Within HSE06, a Ru(i) center in monoclinic HfO2 (charge +1, spin 1/2, about Ci symmetry, nucleus: Ru with 4 O at 2.06 to 2.07 Å and 2 Hf at 2.52 Å, part of the defect and with the most spin) (remark: transition-metal guests' couplings missed their lab check; the orbital term is left out, and may be large) is found to have a ¹⁰¹Ru A-tensor principal component (smallest in magnitude) of -105 MHz, a principal ¹⁰¹Ru hyperfine coupling constant (intermediate in magnitude) of -132 MHz, an A(¹⁰¹Ru) principal component of largest magnitude of -192 MHz and a core-polarization part of the isotropic ¹⁰¹Ru hyperfine coupling of 17.9 MHz.